Formula	Symmetry	Case	Method	Remark	Result
the aqueous cleavage of the Si-O bond of SiF2-O in the ring SiF2O(SiH2O) (a cluster model of strained SiO2) by H3PO4	-	3 further explicit waters, etchant at 1 mol/L, associative path	ωB97M-V/C-PCM//B3LYP-D4	this method missed its lab check; no saddle was found, so a constrained structure stands in for it	ΔG of TS1 for Si-O bond formation at 25 °C with respect to the separate reactants 35.0 kJ mol⁻¹
amorphous SiO2 with 4.1 OH per nm²	-	band of the O-H stretch of OH bonded to Si (one mode per cell) at the reacting site before the step (O)2Hf(NEtMe)2* + H2O → (O)2Hf(NEtMe)(OH)* + HNEtMe (earlier: Hf(NEtMe)4 binds at O-H and loses NEtMe as HNEtMe, then the grafted group loses NEtMe as HNEtMe to another O-H), 1.5 nm² cell	r²SCAN+rVV10	such values missed their lab check in r2SCAN+rVV10; one small patch, and a learned potential made the glass	band position (harmonic approximation) 3827 cm⁻¹; anharmonic vibrational frequency in the Morse approximation 3643 cm⁻¹; harmonic vibrational frequency upon H-to-D isotopic substitution 2786 cm⁻¹
individual Ir adatom at the Mg(0001) B-step with triangular microfacets	-	-	r²SCAN+rVV10	this method missed its lab check on metal adatoms; the adatom is metastable, as it's lower once it enters or rearranges the surface	adsorption energy at the step foot, relative to the free atom (negative = bound) -6.630 eV
H-passivated Ge(001)-(2×1)	-	reaction Si3H8(g) + H* → Si2H5* + SiH4(g) (exchange with a surface group; the molecule's Si atom gives one of its own H atoms to the leaving group, and takes the surface's) at a surface Ge atom, 2.56 nm² slab cell	transition-state theory on HSE06-D3(BJ)//r²SCAN+rVV10	not checked against measurements	base-10 logarithm of the per-site rate (s⁻¹, per free site) of barrier crossing from the gas at 1 Torr and 300 °C -9.1; base-10 logarithm of the per-site rate (s⁻¹, per free site) of barrier crossing from the gas at 1 Torr and 400 °C -7.5; base-10 logarithm of the per-site rate (s⁻¹, per free site) of barrier crossing from the gas at 1 Torr and 500 °C -6.3; base-10 logarithm of the rate constant (s⁻¹) at 300 °C, with the adsorbed state as the initial state -2.8; base-10 logarithm of the rate constant (s⁻¹) at 400 °C, with the adsorbed state as the initial state -0.4; base-10 logarithm of the rate constant (s⁻¹) at 500 °C, with the adsorbed state as the initial state 1.4
TS for C penetration into the Al/Ru-terminated RuAl(110) surface	-	1.3 C atoms per nm², between the lowest-energy surface and subsurface (depth ≤ 2.15 Å) sites	rev-vdW-DF2	-	maximum relaxation distance of any host atom 1.13 angstrom; host deformation energy 1.62 eV
carbon	Fd-3m	C_{i}-Ge_{C} complex, charge -2, atom: Ge with 5 C at 1.80 to 2.05 Å, part of the defect	PBEsol ΔSCF on r²SCAN geometries	such values missed their lab check; one k-point can split like atoms by about 0.3 eV	Ge 2p BE shift referenced to the germanium-on-carbon defect with charge 0 -2.59 eV
a free-standing (111) film of 5 cation layers cut from cubic (fluorite, Fm-3m) CeO2	-	with 1 × (O replaced by 2 Cl) on each face per 51 Å² cell	r²SCAN+rVV10	not checked against measurements	average surface M–Cl_3c bond length 2.99 angstrom; average Bader charge of 3-fold coordinated surface Cl -0.67 e; average surface M–O_3c bond length 2.25 angstrom; average Bader charge of 3-fold coordinated surface O -1.13 e; average surface M–O_4c bond length 2.36 angstrom; average Bader charge of 4-fold coordinated surface O -1.18 e
interstitial O near the SiO2/4H-SiC interfaces on both polar faces	-	d = 0.3 Å into 4H-SiC, interface 1, 4H-SiC (0001) (Si face)/SiO2, q = 0: bonded to 1 C + 1 Si, q = -2: bonded to 4 Si	HSE06	one site in one model; one charge is only metastable; its depth differs with its charge; this method missed its lab check	E_t − E_v (0/-2), a-SiO2 5.76 eV; E_c − E(0/-2), amorphous SiO2 1.71 eV
homogeneous gas-phase protolytic reaction between SiCl4 and (CH3)2NNH2 producing SiCl3NHN(CH3)2 and HCl	-	-	ωB97M-V//ωB97X-D3(BJ)	-	heat of reaction ΔH at 298 K 6.1 kJ mol⁻¹; Gibbs free energy of reaction at 100 °C and 1 bar 11.7 kJ mol⁻¹; Gibbs free energy of reaction at 200 °C and 1 bar 14.0 kJ mol⁻¹; Gibbs free energy of reaction at 300 °C and 1 bar 16.2 kJ mol⁻¹; Gibbs free energy of reaction at 400 °C and 1 bar 18.3 kJ mol⁻¹
wurtzite AlN	P63mc	S on N's site next to Sc on Al's site, charge 0, spin 1/2, about Cs symmetry, nucleus: Sc with 4 N at 2.05 to 2.46 Å and 1 S at 2.39 Å, part of the defect and with the most spin	HSE06	-	spin density integrated over the atom's Voronoi cell 0.535 electrons; local s-channel spin population (PAW-sphere projection) 0.006 electrons; atomic p spin population ρ_p (PAW sphere) 0.009 electrons; atomic d spin population ρ_d (PAW sphere) 0.486 electrons
rearranged form of bare monoclinic HfO2(001), then modified (O replaced by 2 Cl: 5.7 per nm²)	-	recoil ejection of HfCl2 from the surface, kick along the outward normal to the group HfCl2 as a whole, which has 1 Hf-O and 2 Hf-Cl bonds to the surface and whose Hf lies 1.98 Å below the highest atom, 1.06 nm² cell at 0 K, one trajectory after a recoil of 3.963 eV, the departing fragment being the kicked atoms with any ligands that hung on them, less any that have broken away	r²SCAN molecular dynamics	may be off, as the trajectory didn't conserve energy well	F_restore on the departing fragment, t = 32.04 fs 3.93 eV/Å; F_restore on the departing fragment, t = 77.04 fs 2.37 eV/Å; F_restore on the departing fragment, t = 155.04 fs 0.77 eV/Å; F_restore on the departing fragment, t = 248.04 fs 0.79 eV/Å; F_restore on the departing fragment, t = 353.03 fs 0.93 eV/Å; F_restore on the departing fragment, t = 485.03 fs -1.10 eV/Å
N2H4* dissociating to NH2NH* + H* on Ru(0001) at 3.1 Me-amd/nm²	-	1.59 nm² cell, Me-amd: N,N'-dimethylacetamidinate	harmonic transition-state theory on optB88-vdW//rev-vdW-DF2	the same calculation in rev-vdW-DF2 missed its lab check on clean surfaces' barriers	log10(k_f/s⁻¹) at 200 °C 6.4; log10(k_f/s⁻¹) at 300 °C 7.6; log10(k_f/s⁻¹) at 400 °C 8.4; log₁₀(k_−1/s⁻¹), reverse step, per site with θ = 1 for each reacting adsorbate, T = 300 °C 0.3
C in an interstitial site of the (114) symmetric tilt grain boundary about [1-10] in C11b WSi2	-	A = 0.82 nm² per solute	PBEsol	not checked against measurements	Rice-Wang ΔW_sep per solute, most favorable free-surface site on either side of the fracture (< 0 embrittling) -1.91 eV
reactant complex of the gas-phase protolysis Sc(Me-amd)Cp2 + N2H4 → Sc(Me-amd)(NH2NH)Cp + CpH	-	singlet; Me-amd: N,N'-dimethylacetamidinate	PBE0-D3(BJ)//ωB97X-D3(BJ)	not checked against measurements	relative enthalpy at 298 K (vs. separated reactants) -34.2 kJ mol⁻¹
gas-phase dissociative ionization e⁻ + Ru(NMe2)3 → Ru(NMe2)2 + NMe2⁺ (rearranged) + 2 e⁻	-	-	r²SCAN-D4//ωB97X-D3(BJ)	not checked against measurements	thermochemical reaction threshold ΔE(0 K) 8.95 eV
rutile titanium dioxide	-	V_{Ti}, total magnetization (μB): 1 for q = -3, 0 for q = -4	HISS	one charge is never the lowest (negative U); depends on the cell's size; such barriers missed their lab check, and real ones can be far lower	classical electron capture barrier at charge -3 from the configuration coordinate diagram 0.36 eV
amorphous In-Ga-Zn oxide (In:Ga:Zn = 4:1:1)	-	O atom (bonded to 3 In and 1 Zn; 2.86 Å from the defect) at an O vacancy (charge +2; the missing O was bonded to 2 In and 1 Zn; nearest metals In at 2.3 Å, Zn at 2.4 Å, In at 2.6 Å, Zn at 2.9 Å and In at 3.1 Å)	LAK on r²SCAN geometries	such values missed their lab check; a learned potential made the glass	¹⁷O quadrupolar coupling constant C_Q -1.61 MHz
bilayer of H-MoSeTe (Se-Mo-Te from the bottom) in AbA CaC stacking	-	stacking listed bottom to top, anions in uppercase	r²SCAN+rVV10	not checked against measurements	valence-band maximum (VBM) at K vs. vacuum above the slab -4.273 eV; VBM weight on layer 1 from the bottom 99 %; VBM weight on layer 2 from the bottom 1 %; conduction band minimum at K relative to the top vacuum level -3.573 eV; CBM weight on layer 1 from the bottom 0.00 %; CBM weight on layer 2 from the bottom 100 %
CH3CH(CH3)OH* dissociation to CH3CH(CH2)OH* + H* on CO/Ir(111) with 7.8 CO species/nm²	-	simulation cell of 1.03 nm² in the surface plane	RPBE//rev-vdW-DF2	the layer rearranges into a higher form than its reference, and a lower one may exist; the reactant is unbound in this method, so this means little	forward barrier E_a,fwd, referenced to the adsorbed reactant 1.38 eV
amorphous oxide of In and Ga in the atomic ratio 1:1	-	O atom (bonded to 1 In and 2 Ga at 1.85 to 2.18 Å), melt-quench model no. 7, without defects	LAK on r²SCAN geometries	such values missed their lab check; a learned potential made the glass; the sign means little, as η is near 1	¹⁷O quadrupolar coupling constant C_Q 2.34 MHz
MoO2Br2* + Al* → MoO2Br* + AlBr* on Mo(110) predosed to 14.3 Al per nm²	-	simulation cell of 1.12 nm² in the surface plane	harmonic transition-state theory on RPBE//rev-vdW-DF2	an adsorbed state may be short-lived; it may split as it lands; may be too fast, as any rise to the separated fragments isn't counted	log10 of the forward rate coefficient in s⁻¹ per surface site at 200 °C, for unit coverages of the reactants 8.3; log10 of the forward rate coefficient in s⁻¹ per surface site at 300 °C, for unit coverages of the reactants 9.1; log10 of the forward rate coefficient in s⁻¹ per surface site at 400 °C, for unit coverages of the reactants 9.6
F–Si(100)(2×1) with one Si–F bond per dimer atom	-	C atom (in C9H17HfN2; bonded to 3 H and N; one of 4 alike) of reacted HfCp(NMe2)3 (split into C9H17FHfN2 (with F from the slab, with no bond to the surface) and C2H6N (on Si)), adsorption density 0.85 nm⁻²	r²SCAN ΔSCF on r²SCAN+rVV10 geometries	not checked against measurements; other products may be lower	XPS C 1s chemical shift referenced to C bonded to 3 H and one N in gaseous tris(dimethylamido)cyclopentadienylhafnium 0.45 eV; C 1s XPS binding energy shift due to initial-state effects, relative to C attached to 3 H and N in HfCp(NMe2)3 precursor vapor 1.32 eV; final-state component of the C 1s CLS vs C bonded to 3 H and N in HfCp(NMe2)3(g) -0.87 eV
gaseous SbH2(NH2)	-	name: amidodihydridoantimony	binary-encounter-Bethe (BEB) theory on G0W0 levels//ωB97X-D3(BJ)	not checked against measurements	position of the maximum in the electron ionisation cross-section 62 eV
Ru-substituted ZrSi2(021) (Si-terminated, one Si → Ru, site depth 5.3 Å)	-	axes c < a < b, Ru relaxes off the site	rev-vdW-DF2	-	closest ruthenium–zirconium contact distance 2.87 angstrom